DFT results

At the r2SCAN on HSE06 geometries level, the point defect Au(Ti) in tetragonal strontium titanate (q = 0, S = 1/2, approximately C1 symmetry) (remark: this charge is never the stable one; some of the distortion may be the host's own) shows a net spin on all the Au atoms of 0.41 electrons, a net spin on all the O atoms of 0.50 electrons, a net spin on all the Sr atoms of -0.01 electrons and a net spin on all the Ti atoms of 0.10 electrons.
According to DD-PBE0 on HSE06 geometries, Au on Ga's site in InGaZnO4 in P2/m (Ga and Zn ordered in rows, charge -1, spin 1/2, about Cs symmetry) has a net spin on all the Au atoms of 0.54 electrons, a net spin on all the Ga atoms of 0.00 electrons, a net spin on all the In atoms of 0.00 electrons, a net spin on all the O atoms of 0.46 electrons and a net spin on all the Zn atoms of 0.00 electrons.
According to DD-PBE0 on HSE06 geometries, a substitutional Au impurity complexed with an interstitial vanadium atom in Si (silicon) (charge state +1, total spin 1/2, approximate point group C2v) (remark: the ground state is unsure; may be spin-contaminated) has a net spin on all the Au atoms of -0.22 electrons, a net spin on all the Si atoms of -0.58 electrons and a net spin on all the V atoms of 1.80 electrons.